Relaxed structures from a DFT study of these cases:
- an O vacancy with added H near the interface of amorphous Al2O3 on β-Ga2O3(-201)
- an O vacancy near the interface of amorphous Al2O3 on β-Ga2O3(-201)

They can include metastable forms and reference structures, such as a clean host or a free molecule. Learned potentials proposed many of the starting structures, and made any amorphous part.

A periodic cell (Al48Ga60HO161, charge +3), relaxed in r2SCAN:
270
Lattice="10.5862 0 0 0.3246 10.5813 0 0 0 25.3893" pbc="T T T"
Al 0.432 9.929 0.027
Ga 5.935 8.677 0.142
Ga 3.656 6.646 0.242
Ga 7.801 0.148 0.412
Ga 9.859 2.245 0.352
Ga 1.682 4.218 0.461
O 3.37 4.844 0.813
O 5.423 6.938 0.785
O 7.608 9.056 0.991
O 0.974 2.645 1.064
O 0.394 5.499 1.078
O 4.749 9.953 1.095
O 9.564 0.465 1.159
O 6.637 1.44 1.241
O 3.873 1.911 1.234
O 6.188 4.018 1.155
O 8.374 6.126 1.165
O 2.582 7.698 1.272
O 10.467 8.491 1.3
O 1.826 10.426 1.303
O 8.792 3.39 1.387
Ga 6.442 5.881 2.022
Ga 4.329 3.758 2.092
Ga 2.062 1.594 2.232
Ga 1.023 7.184 2.246
Ga 8.676 8.023 2.188
Ga 3.191 9.273 2.167
Ga 5.05 0.793 2.42
Ga 7.258 2.898 2.478
Ga 9.366 4.945 2.49
Ga 10.825 10.109 2.625
O 4.927 5.305 3.128
O 7.105 7.362 3.146
O 2.745 3.208 3.152
O 3.302 0.38 3.293
O 5.496 2.519 3.331
O 9.885 6.714 3.258
O 7.655 4.631 3.359
O 2.061 6.032 3.428
O 4.271 8.187 3.414
O 1.476 8.83 3.4
O 9.242 9.447 3.448
O 0.612 1.071 3.483
O 6.444 10.253 3.497
O 8.313 1.767 3.594
O 10.509 3.923 3.568
Ga 3.774 6.493 3.954
Ga 5.971 8.534 4.008
Ga 9.997 2.26 4.148
Ga 1.648 4.357 4.064
Ga 7.779 0.103 4.15
Ga 3.192 0.517 5.148
Ga 9.755 6.879 5.128
Ga 5.378 2.644 5.189
Ga 7.559 4.763 5.206
Ga 1.382 8.951 5.238
O 4.889 0.959 5.726
O 9.26 5.209 5.739
O 7.068 3.083 5.768
O 0.844 7.282 5.753
O 3.061 9.435 5.762
O 4.227 3.838 5.942
O 1.492 4.488 5.935
O 6.41 5.958 5.947
O 3.664 6.605 5.868
O 8.609 8.052 5.948
O 5.857 8.709 5.898
O 7.68 0.261 5.997
O 2.065 1.714 5.962
O 9.869 2.39 6
O 10.796 10.163 5.98
Ga 4.853 5.381 6.928
Ga 1.904 6.231 6.947
Ga 7.052 7.487 6.94
Ga 4.1 8.349 6.935
Ga 0.506 1.133 6.965
Ga 8.104 2.026 7.011
Ga 2.683 3.252 6.956
Ga 10.293 4.141 6.978
Ga 9.233 9.587 6.964
Ga 6.252 10.483 6.967
O 9.318 0.773 7.999
O 6.55 1.438 8.031
O 0.928 2.901 7.991
O 8.741 3.563 8.035
O 3.112 5.022 7.987
O 0.358 5.651 8.016
O 5.281 7.12 7.976
O 2.534 7.773 7.968
O 7.459 9.226 7.983
O 4.723 9.885 7.997
O 1.533 0.084 8.232
O 3.712 2.211 8.229
O 5.88 4.338 8.236
O 8.071 6.438 8.233
O 10.254 8.541 8.236
Ga 3.241 0.513 8.737
Ga 1.382 8.966 8.737
Ga 5.402 2.654 8.778
Ga 7.579 4.762 8.782
Ga 9.779 6.85 8.759
Ga 9.208 0.903 9.835
Ga 0.815 3.042 9.83
Ga 2.996 5.15 9.836
Ga 5.187 7.235 9.825
Ga 7.356 9.35 9.822
O 0.3 1.377 10.432
O 2.495 3.489 10.455
O 4.667 5.593 10.485
O 6.857 7.694 10.461
O 9.02 9.825 10.455
O 3.142 0.648 10.62
O 9.674 6.982 10.646
O 4.022 8.411 10.629
O 1.261 9.102 10.614
O 6.211 10.545 10.644
O 8.059 2.084 10.661
O 5.297 2.786 10.672
O 10.25 4.219 10.659
O 7.485 4.881 10.676
O 1.851 6.327 10.675
Ga 1.361 0.283 11.582
Ga 6.491 1.514 11.619
Ga 8.692 3.639 11.623
Ga 2.463 7.869 11.632
Ga 10.103 8.736 11.614
Ga 4.641 9.963 11.581
Ga 3.548 2.416 11.658
Ga 5.709 4.524 11.702
Ga 0.278 5.765 11.651
Ga 7.915 6.61 11.672
O 2.884 9.624 12.623
O 10.716 10.281 12.649
O 4.771 1.194 12.718
O 2.011 1.798 12.661
O 6.95 3.275 12.73
O 6.359 6.045 12.738
O 0.706 7.562 12.735
O 8.567 8.137 12.687
O 4.157 3.954 12.777
O 9.136 5.415 12.772
O 7.475 0.466 12.937
O 9.702 2.589 12.885
O 1.292 4.712 12.906
O 5.646 8.913 12.879
O 3.444 6.862 13.024
Ga 9.214 0.892 13.342
Ga 7.366 9.312 13.321
Ga 0.832 3.003 13.351
Ga 5.175 7.238 13.45
Ga 2.953 5.166 13.481
Al 2.763 9.809 14.356
Al 4.698 1.238 14.48
Al 7 3.373 14.477
Al 0.561 7.75 14.507
Al 9.184 5.525 14.563
O 4.42 10.202 14.914
O 1.283 0.341 15.088
O 8.595 3.896 15.091
O 0.221 6.086 15.064
O 2.144 8.335 15.116
O 9.002 1.01 15.221
O 6.319 1.817 15.153
O 0.802 3.038 15.218
O 5.832 4.552 15.232
O 7.236 9.379 15.232
O 3.567 2.346 15.316
O 5.359 7.35 15.349
O 10.003 8.875 15.333
O 2.926 5.036 15.401
O 8.087 6.662 15.419
Al 4.244 3.914 15.84
Al 7.262 0.458 15.975
Al 1.882 1.775 15.971
Al 6.498 6.107 16.006
Al 5.418 9.07 16.043
Al 10.582 10.471 16.086
Al 9.759 2.935 16.216
Al 8.553 8.359 16.35
Al 1.321 5.343 16.379
Al 2.297 8.417 16.912
O 5.628 -0.001 17.032
O 0.154 1.516 17.065
O 10.369 4.416 17.134
O 3.931 9.05 17.219
O 8.613 10.259 17.244
O 1.508 6.904 17.315
O 8.293 2.654 17.421
O 1.036 9.601 17.405
O 2.63 1.092 17.511
O 4.869 3.688 17.533
O 7.106 5.115 17.538
O 6.903 7.776 17.473
O 9.453 7.387 17.653
Al 4.072 0.117 17.916
O 2.156 4.371 17.879
Al 6.663 3.399 17.955
H 8.735 2.269 18.235
Al 8.103 6.431 18.158
Al 1.06 0.555 18.28
Al 3.662 4.203 18.744
Al 0.551 4.284 18.694
Al 0.386 7.511 18.737
Al 7.722 0.45 18.849
O 6.458 1.909 18.956
Al 6.581 8.247 19.234
O 10.763 5.812 19.543
O 9.129 1.078 19.6
O 4.163 5.617 19.631
O 2.069 7.983 19.616
O 4.342 0.435 19.652
O 4.88 8.361 19.708
O 0.588 2.939 19.799
O 7.554 6.792 19.768
O 7.559 9.601 19.77
O 1.118 0.238 19.934
O 10.257 8.646 19.94
O 3.495 2.949 19.974
Al 3.55 7.207 20.142
Al 5.156 2.081 20.262
Al 10.443 1.358 20.837
Al 4.376 9.738 20.826
Al 1.985 3.039 20.894
O 5.839 3.732 20.867
Al 1.202 9.193 20.852
Al 9.01 9.461 21.026
Al 5.015 5.3 21.312
Al 0.315 5.794 21.316
Al 7.984 6.451 21.463
O 1.678 4.656 21.666
O 9.227 5.196 21.798
O 4.057 6.858 21.799
O 2.875 9.451 21.769
O 10.51 10.297 21.827
O 5.393 1.482 21.93
O 1.539 1.801 21.973
O 0.862 7.311 21.998
O 8.622 7.985 22.018
O 6.372 6.243 22.053
O 5.543 9.311 22.061
O 9.458 2.224 22.187
O 8.112 10.577 22.26
O 4.269 4.36 22.683
Al 6.137 0.073 22.75
Al 5.608 3.126 22.756
Al 5.447 7.644 22.849
Al 8.876 3.724 22.908
Al 9.223 0.672 23.213
Al 2.654 4.759 23.187
O 7.173 3.715 23.468
Al 3.067 9.414 23.584
Al 1.715 1.718 23.706
Al 0.96 7.353 23.739
Al 8.593 8.232 23.796
O 6.872 7.931 24.006
O 3.039 0.532 24.102
O 2.058 3.407 24.151
O 2.201 6.14 24.204
O 4.24 8.172 24.179
O 1.48 8.954 24.238
O 0.2 1.02 24.334
O 9.853 7.001 24.264
O 5.263 2.407 24.383
O 9.751 4.128 24.395
O 9.385 9.723 24.365
O 6.186 10.492 24.491
O 8.237 1.669 24.641
Al 4.477 0.967 25.153
Al 6.8 2.88 25.155
Al 9.574 5.614 25.323

A periodic cell (Al48Ga60HO161, charge +3), relaxed in r2SCAN:
270
Lattice="10.5862 0 0 0.3246 10.5813 0 0 0 25.3893" pbc="T T T"
Al 0.409 9.931 0.03
Ga 5.936 8.682 0.147
Ga 3.646 6.659 0.229
Ga 7.79 0.156 0.425
Ga 9.844 2.252 0.363
Ga 1.65 4.246 0.429
O 3.346 4.857 0.788
O 5.413 6.948 0.787
O 7.582 9.073 1.018
O 0.968 2.665 1.056
O 0.363 5.521 1.062
O 4.732 9.958 1.097
O 9.549 0.475 1.176
O 6.619 1.445 1.248
O 3.852 1.915 1.242
O 6.174 4.024 1.156
O 8.351 6.142 1.168
O 2.571 7.705 1.265
O 10.453 8.499 1.297
O 1.812 10.432 1.302
O 8.79 3.396 1.406
Ga 6.434 5.891 2.021
Ga 4.312 3.772 2.077
Ga 2.053 1.61 2.229
Ga 1.011 7.192 2.234
Ga 8.664 8.031 2.19
Ga 3.179 9.281 2.165
Ga 5.041 0.803 2.424
Ga 7.248 2.909 2.479
Ga 9.362 4.954 2.478
Ga 10.82 10.121 2.628
O 4.913 5.314 3.117
O 2.741 3.221 3.153
O 7.097 7.368 3.154
O 3.295 0.388 3.295
O 5.49 2.529 3.333
O 9.88 6.723 3.254
O 7.649 4.643 3.358
O 2.052 6.044 3.423
O 4.262 8.198 3.415
O 1.471 8.838 3.396
O 0.608 1.086 3.482
O 9.239 9.454 3.452
O 6.435 10.265 3.505
O 8.304 1.778 3.6
O 10.504 3.94 3.57
Ga 3.766 6.503 3.947
Ga 5.964 8.544 4.006
Ga 7.776 0.11 4.147
Ga 9.991 2.275 4.143
Ga 1.643 4.369 4.061
Ga 3.2 0.523 5.148
Ga 9.764 6.883 5.123
Ga 5.388 2.651 5.187
Ga 7.57 4.771 5.203
Ga 1.39 8.956 5.233
O 4.895 0.969 5.731
O 9.27 5.216 5.743
O 7.077 3.094 5.771
O 0.852 7.289 5.753
O 3.066 9.442 5.764
O 4.24 3.845 5.947
O 1.502 4.495 5.936
O 6.422 5.966 5.945
O 3.671 6.61 5.865
O 8.62 8.058 5.943
O 5.864 8.716 5.897
O 7.691 0.269 5.995
O 2.078 1.719 5.97
O 9.881 2.399 6
O 10.807 10.168 5.979
Ga 4.868 5.389 6.922
Ga 1.915 6.238 6.945
Ga 7.067 7.494 6.933
Ga 4.112 8.355 6.93
Ga 0.515 1.14 6.961
Ga 8.119 2.034 7.006
Ga 2.694 3.26 6.955
Ga 10.307 4.15 6.981
Ga 9.244 9.591 6.957
Ga 6.266 10.49 6.965
O 9.335 0.782 7.995
O 6.566 1.449 8.024
O 0.945 2.911 8.001
O 8.759 3.569 8.036
O 3.128 5.029 7.989
O 0.374 5.659 8.021
O 5.296 7.126 7.97
O 2.548 7.776 7.968
O 7.476 9.233 7.977
O 4.733 9.893 7.99
O 1.539 0.09 8.232
O 3.724 2.226 8.236
O 5.898 4.353 8.24
O 8.089 6.448 8.23
O 10.265 8.546 8.236
Ga 3.251 0.523 8.719
Ga 1.393 8.97 8.729
Ga 5.421 2.664 8.766
Ga 7.601 4.772 8.779
Ga 9.795 6.855 8.767
Ga 9.241 0.912 9.828
Ga 0.846 3.048 9.841
Ga 3.029 5.153 9.833
Ga 5.224 7.239 9.814
Ga 7.39 9.36 9.817
O 0.332 1.381 10.441
O 9.055 9.834 10.449
O 2.525 3.499 10.481
O 4.697 5.6 10.492
O 6.891 7.702 10.453
O 3.15 0.657 10.606
O 4.056 8.416 10.612
O 1.283 9.087 10.611
O 6.236 10.579 10.587
O 8.102 2.105 10.655
O 5.333 2.805 10.663
O 10.295 4.231 10.678
O 7.535 4.901 10.674
O 1.878 6.314 10.689
O 9.703 6.984 10.659
Ga 4.68 9.987 11.538
Ga 1.395 0.282 11.582
Ga 6.527 1.526 11.59
Ga 8.733 3.652 11.633
Ga 2.494 7.872 11.606
Ga 10.126 8.732 11.617
Ga 3.58 2.413 11.653
Ga 5.77 4.531 11.685
Ga 0.316 5.761 11.683
Ga 7.954 6.631 11.683
O 2.914 9.615 12.607
O 10.767 10.263 12.644
O 4.785 1.187 12.664
O 2.051 1.791 12.698
O 7.004 3.322 12.726
O 6.393 6.064 12.723
O 8.585 8.166 12.686
O 4.24 3.937 12.809
O 9.198 5.424 12.808
O 0.723 7.523 12.757
O 5.697 8.962 12.815
O 7.524 0.487 12.879
O 9.764 2.595 12.875
O 1.345 4.703 12.974
O 3.473 6.861 12.981
Ga 9.259 0.894 13.275
Ga 7.4 9.357 13.346
Ga 0.877 2.992 13.422
Ga 3.036 5.16 13.446
Ga 5.202 7.294 13.352
Al 2.818 9.787 14.339
Al 4.708 1.247 14.426
Al 7.027 3.413 14.484
Al 0.605 7.692 14.521
Al 9.249 5.46 14.603
O 4.46 10.219 14.903
O 6.29 1.851 15.015
O 8.648 3.833 15.081
O 2.214 8.283 15.082
O 1.332 0.246 15.162
O 9.105 0.984 15.155
O 0.305 6.005 15.178
O 5.355 7.449 15.215
O 7.272 9.472 15.227
O 3.599 2.355 15.331
O 0.784 2.953 15.304
O 5.979 4.654 15.368
O 3.097 5.054 15.404
O 8.169 6.654 15.404
O 10.056 8.783 15.354
Al 4.395 3.891 15.842
Al 1.926 1.718 15.973
Al 6.536 6.359 15.965
Al 5.541 9.115 16.048
Al 7.302 0.624 16.063
Al 9.604 2.566 16.141
Al 10.533 10.366 16.137
Al 1.609 5.447 16.346
Al 8.563 8.329 16.394
Al 2.443 8.422 16.843
O 5.69 0.09 17.05
O 0.091 1.333 17.122
O 7.887 2.122 17.083
O 4.014 9.094 17.204
O 8.746 10.133 17.173
O 9.948 3.966 17.312
O 1.654 6.93 17.316
O 6.735 7.796 17.283
O 2.627 1.071 17.536
H 8.974 4.268 17.481
O 1.071 9.444 17.495
O 4.919 3.706 17.566
O 9.483 7.36 17.68
O 2 4.342 17.831
Al 4.129 0.148 17.927
Al 6.768 3.245 17.992
O 7.69 4.788 17.955
Al 1.088 0.498 18.329
Al 0.464 7.913 18.545
Al 8.712 6.1 18.642
Al 0.428 4.074 18.69
Al 3.612 4.172 18.707
Al 7.758 0.523 18.759
O 6.486 1.902 19.118
Al 6.601 8.185 19.099
O 10.335 5.562 19.467
O 4.085 5.582 19.605
O 2.028 7.933 19.636
O 7.5 9.603 19.604
O 4.321 0.426 19.668
O 4.888 8.311 19.679
O 0.594 2.759 19.782
O 7.58 6.814 19.762
O 9.081 0.721 19.854
O 3.448 2.928 19.935
O 10.242 8.64 19.932
O 1.125 0.138 19.971
Al 3.535 7.188 20.117
Al 5.136 2.072 20.312
Al 4.372 9.692 20.805
Al 10.478 1.256 20.915
Al 1.966 2.995 20.894
O 5.764 3.718 20.939
Al 1.163 9.103 20.941
Al 8.975 9.637 20.888
Al 4.956 5.286 21.323
Al 0.187 5.784 21.257
Al 7.913 6.539 21.498
O 1.575 4.647 21.574
O 9.13 5.24 21.833
O 4.003 6.84 21.781
O 2.871 9.398 21.778
O 10.531 10.25 21.919
O 5.308 1.471 21.978
O 1.543 1.765 21.988
O 0.797 7.288 21.95
O 8.58 8.082 21.96
O 6.31 6.248 22.056
O 5.519 9.298 22.063
O 9.465 2.23 22.203
O 7.753 0.036 22.267
O 4.172 4.357 22.686
Al 6.102 0.07 22.752
Al 5.536 3.128 22.781
Al 5.407 7.643 22.848
Al 8.823 3.723 22.916
Al 2.551 4.776 23.135
Al 9.192 0.675 23.231
O 7.119 3.705 23.478
Al 3.041 9.403 23.587
Al 1.69 1.712 23.727
Al 0.9 7.356 23.706
Al 8.562 8.29 23.732
O 6.851 7.941 23.994
O 3.006 0.519 24.121
O 1.981 3.423 24.115
O 2.117 6.136 24.174
O 9.796 7.034 24.232
O 4.2 8.143 24.18
O 1.441 8.945 24.223
O 0.176 1.023 24.355
O 5.213 2.413 24.41
O 9.701 4.157 24.393
O 9.341 9.747 24.391
O 6.156 10.49 24.495
O 8.218 1.686 24.658
Al 4.448 0.956 25.163
Al 6.764 2.877 25.156
Al 9.535 5.652 25.304

A periodic cell (Al48Ga60HO161, charge +3), relaxed in r2SCAN:
270
Lattice="10.5862 0 0 0.3246 10.5813 0 0 0 25.3893" pbc="T T T"
Al 0.43 9.892 0.028
Ga 5.953 8.642 0.122
Ga 3.662 6.63 0.228
Ga 7.802 0.118 0.425
Ga 9.854 2.219 0.362
Ga 1.667 4.214 0.437
O 3.361 4.83 0.796
O 5.429 6.919 0.781
O 7.589 9.039 1.014
O 0.976 2.636 1.057
O 0.382 5.493 1.061
O 4.747 9.933 1.093
O 9.56 0.442 1.172
O 6.633 1.416 1.25
O 3.864 1.891 1.238
O 6.184 3.999 1.156
O 8.371 6.115 1.16
O 2.588 7.68 1.265
O 10.468 8.471 1.294
O 1.824 10.408 1.304
O 8.791 3.369 1.395
Ga 6.444 5.868 2.025
Ga 4.324 3.748 2.082
Ga 2.064 1.587 2.23
Ga 1.024 7.173 2.237
Ga 8.675 8.006 2.186
Ga 3.193 9.26 2.16
Ga 5.05 0.782 2.425
Ga 7.255 2.887 2.482
Ga 9.368 4.935 2.474
Ga 10.829 10.102 2.627
O 4.92 5.297 3.123
O 2.746 3.202 3.155
O 7.106 7.348 3.157
O 3.302 0.373 3.296
O 5.494 2.514 3.332
O 9.884 6.707 3.253
O 7.654 4.628 3.353
O 2.058 6.027 3.425
O 4.27 8.182 3.415
O 1.477 8.822 3.398
O 0.614 1.068 3.485
O 9.245 9.435 3.451
O 6.444 10.248 3.507
O 8.313 1.761 3.602
O 10.509 3.921 3.566
Ga 3.771 6.489 3.951
Ga 5.972 8.528 4.008
Ga 9.998 2.258 4.147
Ga 1.646 4.354 4.063
Ga 7.784 0.094 4.151
Ga 3.189 0.531 5.148
Ga 9.753 6.893 5.12
Ga 5.378 2.658 5.187
Ga 7.56 4.78 5.198
Ga 1.379 8.964 5.234
O 4.884 0.977 5.731
O 9.259 5.224 5.738
O 7.067 3.102 5.766
O 0.84 7.298 5.754
O 3.055 9.452 5.765
O 4.23 3.854 5.947
O 1.492 4.502 5.937
O 6.412 5.975 5.945
O 3.661 6.618 5.867
O 8.61 8.068 5.945
O 5.854 8.723 5.899
O 7.683 0.277 5.997
O 2.067 1.729 5.972
O 9.873 2.408 6.002
O 10.796 10.179 5.983
Ga 4.856 5.4 6.926
Ga 1.903 6.251 6.945
Ga 7.055 7.506 6.937
Ga 4.099 8.369 6.931
Ga 0.503 1.153 6.969
Ga 8.107 2.047 7.006
Ga 2.682 3.272 6.96
Ga 10.295 4.163 6.981
Ga 9.232 9.604 6.964
Ga 6.253 10.503 6.966
O 9.32 0.8 8.002
O 6.552 1.466 8.025
O 0.932 2.929 8.005
O 8.744 3.585 8.036
O 3.114 5.046 7.991
O 0.358 5.674 8.021
O 5.28 7.143 7.972
O 2.533 7.792 7.973
O 7.46 9.251 7.98
O 4.718 9.909 7.997
O 1.526 0.107 8.238
O 3.713 2.243 8.241
O 5.884 4.369 8.243
O 8.074 6.464 8.234
O 10.251 8.563 8.24
Ga 3.236 0.543 8.728
Ga 1.378 8.989 8.736
Ga 5.408 2.681 8.776
Ga 7.586 4.789 8.785
Ga 9.78 6.872 8.77
Ga 9.213 0.951 9.835
Ga 0.822 3.086 9.845
Ga 3.002 5.193 9.834
Ga 5.19 7.282 9.814
Ga 7.357 9.402 9.819
O 0.303 1.422 10.447
O 2.5 3.54 10.485
O 4.668 5.643 10.496
O 6.857 7.744 10.453
O 9.023 9.873 10.453
O 5.883 0.047 10.587
O 3.116 0.705 10.616
O 4.025 8.461 10.624
O 1.249 9.13 10.616
O 8.08 2.149 10.668
O 5.31 2.846 10.671
O 10.266 4.269 10.678
O 7.506 4.936 10.678
O 1.847 6.356 10.685
O 9.674 7.02 10.659
Ga 4.645 10.043 11.543
Ga 1.357 0.335 11.598
Ga 6.503 1.569 11.601
Ga 2.451 7.921 11.611
Ga 10.093 8.777 11.621
Ga 3.546 2.462 11.667
Ga 8.713 3.693 11.65
Ga 5.745 4.572 11.686
Ga 0.289 5.8 11.681
Ga 7.925 6.671 11.675
O 2.871 9.672 12.619
O 4.751 1.236 12.67
O 2.01 1.85 12.723
O 6.979 3.371 12.743
O 6.359 6.115 12.726
O 8.551 8.205 12.685
O 10.727 10.312 12.656
O 4.215 3.984 12.816
O 9.164 5.458 12.798
O 0.687 7.569 12.757
O 5.671 9.028 12.808
O 7.5 0.54 12.895
O 9.742 2.646 12.914
O 1.317 4.745 12.976
O 3.429 6.91 12.975
Ga 9.234 0.946 13.323
Ga 5.156 7.359 13.307
Ga 7.377 9.405 13.348
Ga 3.006 5.208 13.446
Ga 0.845 3.05 13.484
Al 4.655 1.297 14.432
Al 2.747 9.872 14.35
Al 6.991 3.461 14.501
Al 0.567 7.745 14.524
Al 9.219 5.508 14.587
O 4.399 10.276 14.904
O 6.233 1.909 15.033
O 8.602 3.909 15.11
O 2.161 8.361 15.084
O 1.261 0.352 15.169
O 9.058 1.04 15.194
O 0.264 6.054 15.152
O 5.298 7.525 15.173
O 7.235 9.518 15.224
O 3.527 2.396 15.32
O 0.754 3.122 15.4
O 5.927 4.707 15.382
O 3.06 5.091 15.397
O 8.129 6.685 15.382
O 10.014 8.838 15.357
Al 4.343 3.914 15.825
Al 6.472 6.433 15.883
Al 1.859 1.803 16.029
Al 5.491 9.176 16.017
Al 7.29 0.656 16.052
Al 10.496 10.437 16.142
Al 9.514 2.773 16.304
Al 1.532 5.401 16.321
Al 8.554 8.321 16.407
Al 2.406 8.429 16.847
O 5.646 0.124 17.034
O 7.851 2.191 17.054
O 0.059 1.435 17.17
O 6.73 7.776 17.249
O 3.984 9.102 17.199
O 8.703 10.157 17.198
O 1.639 6.909 17.288
O 4.857 3.587 17.541
O 9.815 4.261 17.476
O 1.039 9.47 17.487
O 2.596 1.089 17.55
O 9.502 7.3 17.633
O 2.013 4.293 17.813
Al 4.091 0.146 17.924
Al 6.625 3.073 17.961
O 7.317 4.744 18.136
Al 1.055 0.504 18.339
Al 8.941 5.79 18.403
Al 0.466 7.822 18.553
Al 0.453 4.069 18.695
Al 3.591 4.101 18.702
Al 7.752 0.407 18.809
H 6.789 5.22 18.803
O 6.467 1.772 19.126
Al 6.694 8.055 19.07
O 10.511 5.621 19.49
O 4.138 5.515 19.565
O 7.741 6.641 19.614
O 2.091 7.913 19.604
O 7.543 9.481 19.627
O 4.306 0.367 19.671
O 4.968 8.217 19.657
O 0.59 2.755 19.801
O 9.087 0.665 19.867
O 10.294 8.608 19.928
O 1.14 0.129 19.977
O 3.448 2.877 19.953
Al 3.583 7.127 20.078
Al 5.121 1.997 20.327
Al 4.418 9.602 20.776
Al 10.487 1.214 20.929
Al 1.965 2.959 20.91
O 5.782 3.657 20.907
Al 1.214 9.074 20.923
Al 9.025 9.562 20.9
Al 4.99 5.231 21.309
Al 0.264 5.763 21.271
Al 7.998 6.459 21.383
O 1.637 4.612 21.602
O 9.202 5.173 21.805
O 4.04 6.781 21.753
O 2.915 9.355 21.762
O 6.373 6.225 21.938
O 8.621 8.001 21.921
O 10.561 10.2 21.926
O 5.342 1.422 21.987
O 1.546 1.73 22.003
O 0.861 7.27 21.956
O 5.56 9.246 22.044
O 9.474 2.175 22.208
O 8.106 10.538 22.272
Al 6.13 0.013 22.75
O 4.238 4.326 22.7
Al 5.578 3.078 22.783
Al 5.46 7.589 22.812
Al 8.861 3.685 22.91
Al 9.213 0.62 23.237
Al 2.611 4.734 23.154
O 7.154 3.673 23.47
Al 3.079 9.367 23.573
Al 1.712 1.673 23.739
Al 0.945 7.326 23.71
Al 8.594 8.231 23.695
O 6.885 7.879 23.971
O 3.034 0.483 24.116
O 2.026 3.383 24.127
O 2.164 6.104 24.178
O 9.837 6.989 24.215
O 4.244 8.104 24.155
O 1.483 8.915 24.227
O 0.194 0.984 24.36
O 5.25 2.369 24.411
O 9.729 4.116 24.394
O 9.366 9.689 24.385
O 6.174 10.439 24.49
O 8.231 1.64 24.655
Al 4.471 0.918 25.167
Al 6.793 2.846 25.165
Al 9.559 5.618 25.299
